Computed values

According to DFT-r2SCAN, an O atom (bonded to 2 Ga and 1 Zn; 2.57 Å from the defect) at interstitial H (charge -1; as H on metal; nearest metals Zn at 1.6 Å, Ga at 2.0 Å, Zn at 3.0 Å, Zn at 3.1 Å and In at 3.2 Å) in underdense amorphous InGaZnO4 of density 5.53 g/cm³ (remark: not checked against measurements; a learned potential made the glass; usually not the lowest form at this charge; without the cell's charged background, about 0.2 eV higher per unit of positive charge; with the core hole its sign may differ) has an O 1s XPS binding energy shift (initial-state approximation) referenced to the mean of all O sites in the defect-free film of -0.10 eV and an initial-state ΔBE(O 1s) vs. the same atom without the defect of -0.26 eV.